DFT results

At the r2SCAN+rVV10 level, Cs3PaTe8 (I-42m) shows a mean electron effective mass of 9.30 m_e. At the r2SCAN+U level, Ti2O3 (titanium oxide) (No. 12) shows a mean electron effective mass of 1.70 m_e. According to DFT (r2SCAN), K3BiZn2O6 (C2/m) has a mean electron effective mass of 0.47 m_e. At the r2SCAN+rVV10 level, C22H42 (P-1) shows a mean electron effective mass of 2.40 m_e. According to r2SCAN+rVV10, Rb2NiSb2 (rubidium nickel antimonide) (No. 63) has a mean electron effective mass of 0.27 m_e. At the r2SCAN+rVV10 level, C10H8Cl3N3OS (No. 2) shows a mean electron effective mass of 4.60 m_e. According to r2SCAN+rVV10, CsScP2S7 (No. 5) has a mean electron effective mass of 0.88 m_e. At the r2SCAN+rVV10 level, LaSe2F (No. 6) shows a mean electron effective mass of 0.40 m_e. At the r2SCAN+rVV10 level, Cs(NH3)OH (No. 14) shows a mean electron effective mass of 0.42 m_e. At the DFT (r2SCAN) level, ZrO2 (C2/m) shows a mean electron effective mass of 2.60 m_e. According to DFT (r2SCAN), LaCuO3 (lanthanum copper oxide) (No. 40) has a mean electron effective mass of 2.90 m_e. According to r2SCAN+U, NbWO5 (C2/c) has a mean electron effective mass of 0.79 m_e.